Calculated properties

compound, system, functional, "lowest unoccupied level of the slab (after the step, with any gaseous product gone, relative to vacuum) [eV]"
α-cristobalite SiO2(101) with 4.9 single silanols per nm², "etch step (*O)3SiH + HF(g) + H2O(g) → (*O)2SiHF + *OH + H2O(g) (HF breaking the Si-O back bond, with H2O as the proton's relay), 1.63 nm² cell", HSE06-D3(BJ)//r2SCAN+rVV10, -1.26